Compound & Symmetry & Case & Functional & Remark & Result \\
\hline
methylated amorphous SiO2 (a model of SiOCH), with 2.8 Si-CH3 and 1.4 OH per nm², carrying the product of O-H* + Ru(PhEt)(Et-chd) → O-Ru(PhEt)(Et-chd·H)* & - & reaction Ru(PhEt)(Et-chd·H)* + H2 → RuH(PhEt)* + Et-chd·H2, A = 1.45 nm², P = 10 Pa & transition-state theory on rev-vdW-DF2//r2SCAN+rVV10 & not checked against measurements; a higher saddle may lie on the way; a lower path may exist; an unconfirmed saddle; its electronic state is in doubt; one patch of a glass that a learned potential made; the slab may have a lower form; with estimated vibrations & log10 of the rate constant of the reaction from the adsorbed state in s⁻¹ (250 °C) -3.9 \\
tetragonal (P42/nmc) HfO$_{2}$ doped with Sn on 3.12% of the cation sites, plus uncompensated vacancies on 3.12% of the O sites & - & fully relaxed, single Hf$_{31}$SnO$_{62}$ SQS & DFT (r2SCAN) & not checked against measurements; the tetragonal cell has distorted in this method & calculated band gap (counting any defect levels) 2.05 eV \\
GaH + H⁺ + 2e⁻ channel in the electron ionization of gas-phase GaH$_{2}$ & - & - & r2SCAN-D4//ωB97X-D3(BJ) & not checked against measurements & thermochemical threshold energy at 0 K 15.45 eV \\
bare a-HfO$_{2}$ slab & - & etch step SOCl2(g) → Cl (on 1 Hf) + SOCl (on 1 Hf and 1 O) (SOCl2 breaking its S-Cl bond), A = 1.19 nm² per surface cell & RPBE//r2SCAN+rVV10 & not checked against measurements; one patch of a glass that a learned potential made & adsorption energy before reaction (negative if bound) -0.36 eV; reaction energy (from the separated reactants to the product) -1.07 eV \\
an adlayer of CH2CHCH2 on Co/Si-terminated CoSi(100) & - & 1.17 nm² cell & rev-vdW-DF2 & not checked against measurements & mean formation energy per adsorbate (6.8 per nm², against CH4(g) and H2(g)) 3.08 eV \\
diamond-cubic Ge & Fd-3m & C on Ge's site next to interstitial H, in its lowest form at each charge & DD-r2SCAN & - & transition level above valence band (0/-1) 0.44 eV; pressure coefficient of the transition level's height above the valence band (0/-1) -29 meV/GPa; pressure coefficient of the transition level's depth below the conduction band (0/-1) 77 meV/GPa \\
monoclinic (P21/c) ZrO2 with Pb on 9.38% of the cation sites and compensating vacancies on 4.69% of the O sites & - & stress-free, one quasi-random Zr29Pb3O61 cell & DFT (r2SCAN) & - & mean static permittivity (at fixed strain) 22.2; lowest principal static permittivity (at fixed strain) 18.9; middle principal static permittivity (at fixed strain) 23.8; highest principal static permittivity (at fixed strain) 24.0 \\
the gas-phase dissociation MoCl5(AsH3) → MoCl4(AsH3) + Cl & - & - & ωB97M-V//ωB97X-D3(BJ) & not checked against measurements & bond dissociation energy at 0 K 1.62 eV \\
AlH(CH$_{3}$)Cl* → AlHCl* + CH$_{3}$* on Al/Sc-terminated Al$_{3}$Sc(111) & - & - & rev-vdW-DF2 & - & Al-C distance in the transition state (breaking bond) 2.40 Å; magnitude of the transition state's imaginary frequency (rigid slab) 205 cm-1; net Bader charge on the adsorbate in the transition state -1.06 e; zero-point correction to the forward barrier -0.03 eV \\
t-Hf$_{0.5}$Zr$_{0.5}$O$_{2}$ (101) slab in vacuum (P42/nmc, 2 cation layers) & - & orientation given in the axes of a 3.6 × 3.6 × 5.2 Å cell, Hf planes alternating with Zr planes, 4 H$_{2}$O per surface, in-plane cell area 45 Å² & r2SCAN+rVV10 & not checked against measurements; sensitive to the arrangement of H; the k-mesh can miss a band edge & electron affinity (from the bulk band edge, mean of both faces) 1.15 eV \\
ZrO$_{2}$ in the tetragonal P42/nmc structure with Al replacing 12.5% of the cations and F replacing 6.25% of the anions & - & fully relaxed, single Zr$_{28}$Al$_{4}$O$_{60}$F$_{4}$ SQS & r2SCAN+rVV10 & this method missed its lab check; the polar phase is strongly distorted; a more distorted form of the stress-free polar phase is lower & energy relative to the polar Pca21 phase -32.8 meV per formula unit \\
the reaction cyclo[CH2CH2CH2CHCHCH]* → chd* + H* on N/Ti-terminated TiN(100) & - & chd: 1,3-cyclohexadiene & harmonic transition-state theory on RPBE//rev-vdW-DF2 & - & log10 of the forward rate constant in s⁻¹ (200 °C) 1.4; log10 of the forward rate constant in s⁻¹ (300 °C) 3.5; log10 of the forward rate constant in s⁻¹ (400 °C) 5.0; log10 of the backward rate constant in s⁻¹ (300 °C, per site at unit coverages) 11.5 \\
w-AlN & - & aluminum–nitrogen divacancy (V$_{Al}$–V$_{N}$), minimum-energy configuration at every charge state & DD-r2SCAN & not checked against measurements & transition level above valence band (-1/-2) 3.07 eV; pressure coefficient of the transition level's height above the valence band (-1/-2) -16 meV/GPa; pressure coefficient of the transition level's depth below the conduction band (-1/-2) 60 meV/GPa \\
Cl⁻ formation from gaseous BaCl$_{2}$ by electron-induced ion-pair dissociation, leaving BaCl⁺ & - & - & ωB97M-V//ωB97X-D3(BJ) & not checked against measurements & thermochemical threshold energy at 0 K 6.37 eV \\
amorphous gallium-zinc oxide (1:1 Ga:Zn) & - & 36 Zn atoms, pristine, quenched model 2 & DFT (r2SCAN) & such values missed their lab check; a learned potential made the glass & mean size of the quadrupole coupling C_Q of ⁶⁷Zn (over all) 22.4 MHz; mean size of the quadrupole coupling C_Q of ⁶⁷Zn (over the 30 bonded to 4 O) 22.0 MHz; mean size of the quadrupole coupling C_Q of ⁶⁷Zn (over the 5 bonded to 5 O) 21.0 MHz \\
α-quartz GeO2 & P3121 & vacancy of O, charge +1, spin 1/2, about C1 symmetry, nucleus: O with 2 Ge at 1.74 to 1.77 Å, 1.77 Å from the atom with the most spin, the lower in isotropic coupling's size of 2 such & hybrid DFT (HSE06) & this charge is never the stable one & principal ¹⁷O hyperfine value (smallest in size) -4.85 MHz; principal ¹⁷O hyperfine value (middle in size) -5.72 MHz; principal ¹⁷O hyperfine value (largest in size) -71.8 MHz; core-polarization part of the isotropic ¹⁷O hyperfine coupling 18.4 MHz \\
SiC adsorbed on the (10$\bar{1}$2) facet of TaSi$_{2}$ with Si as the terminating layer & - & - & rev-vdW-DF2 & this method missed its lab check & formation energy (against CH4(g), SiH4(g) and H2(g)) 0.57 eV \\
gaseous Zn2(S2CNEt2)4 & - & from the crystal with space group P21/c, 2 formula units per primitive cell & rev-vdW-DF2 & - & dipole moment 0.00 D; lowest harmonic wavenumber 6 cm-1; mean Zn-S bond length 2.380 Å \\
CH$_{3}$NH adsorbed on the Mo (110) facet & - & - & rev-vdW-DF2 & this method missed its lab check & formation energy (against CH4(g), NH3(g) and H2(g)) -0.35 eV \\
amorphous InGaZnO_x (In/Ga/Zn molar ratio 1/4/1) & - & Ga atom (neighbours O at 1.86, 1.95, 2.00, 2.05, 2.08 and 2.10 Å; nearest metal Zn at 2.82 Å; 4.76 Å from the defect) at an O vacancy (charge +1; the missing O was bonded to 1 In and 2 Ga; nearest metals Ga at 1.8 Å, Ga at 2.0 Å, In at 3.1 Å, Ga at 3.2 Å and Zn at 3.3 Å) & HSE06 on r2SCAN geometries & not checked against measurements; a learned potential made the glass; this method's Ga and In couplings were 30 to 70% too small in two measured radicals; the isotropic part lacks core polarization; this form is never the stable one in HSE06 & isotropic ⁶⁹Ga hyperfine coupling 79.2 MHz; principal ⁶⁹Ga hyperfine value (smallest in size) 76.9 MHz; principal ⁶⁹Ga hyperfine value (middle in size) 77.0 MHz; principal ⁶⁹Ga hyperfine value (largest in size) 83.7 MHz \\
the reaction Cu(CF3C(O)CC(CF3)O)(hfac)* → Cu(hfac)* + CF3C(O)CC(CF3)O* on Cu(111) & - & hfac: hexafluoroacetylacetonate & harmonic transition-state theory on r2SCAN+rVV10//rev-vdW-DF2 & the same calculation in rev-vdW-DF2 missed its lab check on barriers; the saddle has no imaginary mode on a rigid slab & log10 of the forward rate constant in s⁻¹ (200 °C) 10.2; log10 of the forward rate constant in s⁻¹ (300 °C) 10.5; log10 of the forward rate constant in s⁻¹ (400 °C) 10.8; log10 of the backward rate constant in s⁻¹ (300 °C, per site at unit coverages) 11.8 \\
Gd-doped polar orthorhombic Hf$_{0.5}$Zr$_{0.5}$O$_{2}$ (Pca2₁) with Gd on 6.25% of cation sites and charge-compensating vacancies on 1.56% of O sites & - & (001) film, 0% biaxial strain, one Hf$_{15}$Zr$_{15}$Gd$_{2}$O$_{63}$ SQS, lowest-barrier unconstrained switching path found, 32 f.u. & r2SCAN+rVV10 & 4f levels left out & volume per cation site (at the transition state) 34.04 Å³; calculated band gap (at the transition state) 4.11 eV \\
adsorbate-free α-Al$_{2}$O$_{3}$(0001) & - & ordered monolayer of the carboxylic acid C11H5F17O2 (R-COOH → RCOO* + H*, R = 1H,1H,2H,2H-perfluorodecyl, H* on a surface anion), packing density 2.56 molecules/nm², 1 per supercell & BEEF-vdW on rev-vdW-DF2 geometries & this kind of calculation missed its lab check; such changes were mostly too negative & change in work function on coating (the step in the vacuum level, with no band bending) 0.41 eV \\
N on O's site in amorphous In-Ga-Zn oxide (In:Ga:Zn = 2:3:1) & - & at an O site originally bonded to Ga at 1.98 Å, In at 2.14 Å, In at 2.20 Å, In at 2.28 Å, Fermi level at the conduction band minimum, against ½N2 and ½O2 & DFT (r2SCAN) & a learned potential made the glass; not checked against measurements, and a related check on crystals missed; a single hole may be bound too weakly; one site in one model & formation energy (charge 0) 4.86 eV \\
amorphous indium-zinc oxide (1:1 In:Zn) & - & O atom (bonded to 1 In and 2 Zn; 3.06 Å from the defect) at an O vacancy holding one H (charge -1; as H on metal; the missing O was bonded to 1 In and 3 Zn; nearest metals Zn at 1.8 Å, Zn at 2.1 Å, In at 2.2 Å, Zn at 2.4 Å and Zn at 3.3 Å) & DFT (r2SCAN) & not checked against measurements; a learned potential made the glass; it may ionize in a larger cell; metals trap two of the electrons, and in HSE06 such forms are almost never as stable as charge +1; without the cell's charged background, about 0.2 eV higher per unit of positive charge; with the core hole its sign may differ & initial-state O 1s binding-energy shift (relative to its element's mean in the defect-free film) -0.07 eV; initial-state O 1s binding-energy shift (relative to the same atom without the defect) 0.11 eV \\
first intermediate in the aqueous cleavage of the Si-H bond of SiH(SiH3)2-H (a cluster model of silicon) by OH⁻ & - & 4 further explicit waters, etchant at 1 mol/L, associative path; at this point: adduct & ωB97M-V/SMD//B3LYP-D4 & - & Si-H Wiberg bond order (bond to the leaving group) 0.73; intrinsic atomic orbital charge on the central Si 0.40 e; intrinsic atomic orbital charge on the leaving H -0.29 e; Si-O Wiberg bond order (new bond) 0.35 \\
the gas-phase reaction GaMe2(nPr) → GaMe2 + nPr & - & - & r2SCAN-D4//PBE0-D3(BJ) & not checked against measurements & bond dissociation enthalpy at 298 K 273.3 kJ/mol \\
bond-breaking step that turns adsorbed CH$_{3}$CHCH$_{3}$ into adsorbed CH$_{3}$CCH$_{3}$ plus hydrogen adatom on Ni/Si-terminated NiSi(111) & - & - & optB88-vdW//rev-vdW-DF2 & not checked against measurements & reaction energy (each species adsorbed separately) 0.42 eV \\
Re on S's site in free-standing monolayer 2H-MoS2 & - & - & hybrid DFT (HSE06) & such sites, shapes and spins missed their lab check & net spin moment (charge +1) 2 μB; distance from the Re atom to its nearest neighbour, Mo (charge +1) 2.46 Å; Bader charge of the Re atom (charge +1) 0.33 e; net spin moment (charge 0) 3 μB; distance from the Re atom to its nearest neighbour, Mo (charge 0) 2.64 Å; Bader charge of the Re atom (charge 0) 0.28 e \\
gaseous GaClBr & - & name: bromochlorogallium & PBE0-D3(BJ)//ωB97X-D3(BJ) & not checked against measurements & vertical ionization energy 9.10 eV; adiabatic ionization energy 8.01 eV; vertical electron affinity 2.36 eV; adiabatic electron affinity 3.01 eV; anion vertical detachment energy 3.53 eV \\
GaN & P6$_{3}$mc & substitutional Na on the Ga site at a pure-screw threading dislocation (b = c), b = [0001], u = [0001], lowest-energy core of those found, linear defect density 1/(10.4 Å) & dielectric-dependent r2SCAN hybrid on r2SCAN geometries & the same calculation in r2SCAN missed its lab check in Si & binding energy to the dislocation (positive if they attract, Fermi level at mid-gap, charge +1 at the core and -2 in the bulk) 3.36 eV \\
Ni(CH3CH(CH3)NCHCNCH(CH3)CH3)(iPr-dad) adsorbed on Si-terminated NiSi2(111) & - & iPr-dad: 1,4-diisopropyl-1,4-diazabutadiene & rev-vdW-DF2 & - & longest C-N bond length within the adsorbate 1.49 Å; longest Ni-C bond length within the adsorbate 2.10 Å; Ni-N bond length within the adsorbate 1.92 Å \\